Formula, Space group, System, Functional, Remark, Result
nickel monoaluminide, #221, "uniaxial tension along [111] superimposed on a constant hydrostatic pressure of 8 GPa, other stress components relaxed, stress and strain relative to the hydrostatic state", r2SCAN, past the first instability in r2SCAN, shortest Ni–Al bond length at peak stress among bonds present in the unstrained crystal 2.41 Å; length of the longest original Ni–Al bond at the stress maximum 3.05 Å; min. Ni-Ni distance at max. stress (neighbors defined at zero strain) 2.99 Å; length of the longest original Ni–Ni bond at the stress maximum 2.99 Å; min. Al-Al distance at max. stress (neighbors defined at zero strain) 2.99 Å; length of the longest original Al–Al bond at the stress maximum 2.99 Å
HfO2 with the monoclinic P21/c structure and dual cation substitution by La (6.25%) and Mo (3.12%), -, "relaxed lattice parameters and positions (zero stress), one Hf29La2MoO64 SQS, no configurational averaging", LDA, not checked against measurements, "pseudocubic lattice parameter, shortest axis 5.085 Å; bpc (apc ≤ bpc ≤ cpc) 5.175 Å; long-axis lattice parameter of the pseudocubic cell 5.235 Å"